DFT results

According to GGA-PBEsol, Ta2RuCoNi4 in Cmmm has a bulk modulus K of 259 GPa.